Calculated properties

4H-silicon carbide (P6₃mc), W substituting for C, 4H structure, neutral defect, tungsten relaxed away from the hexagonal carbon site, resembling an interstitial-vacancy complex by hybrid DFT (HSE06) (remark: from a small supercell, whose images affect the defect strongly) -> distance from W to Si (the 4th nearest Si among the neighbors of W and of its starting site) 2.65 Å, stretching force constant between W and Si (the 4th nearest Si among the neighbors of W and of its starting site) 1.4 eV/Å²
diamond cubic Si (Fd-3m), W on Si's site, neutral, 2 unpaired electrons by hybrid DFT (HSE06) (remark: from a small supercell, whose images affect the defect strongly) -> distance from W to Si (the 4 nearest Si) 2.44 Å, stretching force constant between W and Si (the 4 nearest Si) 10.6 eV/Å²